Simulation summary

With ωB97M-V//ωB97X-D3(BJ), we obtain for gaseous RuOBr4 (name: tetrabromooxoruthenium) a Ru 4d character of the added electron's orbital in the geometry-optimised anion of 48 %, an O 2p character of the added electron's orbital in the geometry-optimised anion of 31 %, a Br 4p character of the added electron's orbital in the geometry-optimised anion of 20 % and a r.m.s. radius of the attached electron's orbital in the geometry-optimised anion of 1.7 Å. Calculations on gaseous Ru(Me-amd)(CO)2 (name: dicarbonyl(N,N'-dimethylacetamidinato)ruthenium) with ωB97M-V//ωB97X-D3(BJ) yield a Ru 4d character of the added electron's orbital in the geometry-optimised anion of 76 %, a Ru 5s character of the added electron's orbital in the geometry-optimised anion of 19 % and a r.m.s. radius of the attached electron's orbital in the geometry-optimised anion of 1.4 Å. With ωB97M-V//ωB97X-D3(BJ), we obtain for gaseous Ru(acac)2 (name: bis(acetylacetonato)ruthenium) a Ru 4d character of the added electron's orbital in the geometry-optimised anion of 81 %, a Ru 5s character of the added electron's orbital in the geometry-optimised anion of 16 % and a r.m.s. radius of the attached electron's orbital in the geometry-optimised anion of 1.3 Å. Calculations on gaseous RuBr2(CO)2 (name: dibromodicarbonylruthenium) with ωB97M-V//ωB97X-D3(BJ) yield a Ru 4d character of the added electron's orbital in the geometry-optimised anion of 48 %, a Br 4p character of the added electron's orbital in the geometry-optimised anion of 43 %, an O 2p character of the added electron's orbital in the geometry-optimised anion of 5 % and a r.m.s. radius of the attached electron's orbital in the geometry-optimised anion of 2.0 Å.